Simulation summary

crystal & system & method & remark & result \\
\hline
HBr on OCH3-functionalized α-cristobalite SiO2(101) (4.9 OCH3 per nm²) & coverage 0.61 per nm², intact & rev-vdW-DF2//r2SCAN+rVV10 & not checked against measurements; distant slab atoms move, so it may depend on the cell's size; at best metastable, as a reacted form is lower in r2SCAN+rVV10 & adsorption energy (negative if bound) -0.31 eV \\
ferroelectric orthorhombic hafnium dioxide & pair made of C at the O position and a H interstitial defect, charge 0, spin 1/2, on the O site with 3 Hf at a mean 2.10 Å, about C1 symmetry, nucleus: C with 1 H at 1.10 Å and 3 Hf at 2.14 to 2.29 Å, part of the defect and with the most spin & PBEsol on HSE06 geometries & this charge is never the stable one; the electron may be partly the host's own & isotropic ¹³C hyperfine coupling a 37.4 MHz; axial ¹³C hyperfine coupling b (A∥ = a + 2b) 56.6 MHz; net spin on the atom (in its Voronoi cell) 0.598 electrons \\
amorphous InGaZnO4 (a-InGaZnO4) & Ga atom (bonded to 4 O; to 5 O without the defect; 2.02 Å from the defect) at an O vacancy with one H 2.3 Å away (charge +1; as H on metal; the missing O was bonded to 1 In, 1 Ga and 2 Zn; the metals nearest to the vacant site are Ga at 2.0 Å, Zn at 2.2 Å, Zn at 2.4 Å, In at 3.0 Å and Ga at 3.1 Å) & r²SCAN & such values missed their lab check; a learned potential made the glass & quadrupole coupling C_Q of ⁷¹Ga 32.3 MHz; field-gradient asymmetry η 0.69 \\
amorphous In-Ga-Zn-O (In:Ga:Zn = 4:1:1) & O atom (bonded to 5 In at 2.19 to 2.41 Å), defect-free, quenched sample 6 & r²SCAN & such values missed their lab check; a learned potential made the glass & quadrupole coupling C_Q of ¹⁷O 2.33 MHz; field-gradient asymmetry η 0.34 \\